First-principles data

According to HSE06, MgCoIr₂B [P4/mmm, No. 123] has a calculated band gap of 0.00 eV.
According to HSE06, HfVSb [I4/mmm, No. 139] (-0.5% biaxial strain in the (110) plane) has a calculated band gap of 0.00 eV.
According to LDA+SOC, Mg₆SnSiNF [F4̄3m, No. 216] (-1.6% uniaxial strain along [111]) has a calculated band gap of 0.00 eV.
According to PBE0, MnZrF₆ [R3̄, No. 148] has a calculated band gap of 6.43 eV.
According to TASK, LaScOSe₂ [P4/nmm, No. 129] has a calculated band gap of 0.86 eV.
At the DSH level, C₂H₈N₄O₃ [P2₁/c, No. 14] (at 0.5 GPa) shows a calculated band gap of 9.36 eV.
At the PBEsol+DMFT level, LuNiPb [P6₃mc, No. 186] (at 4 GPa) shows a calculated band gap of 0.00 eV.
At the HSEsol level, SnSbF₅ [P1, No. 1] (on the lattice of GeSbF5) shows a calculated band gap of 5.00 eV.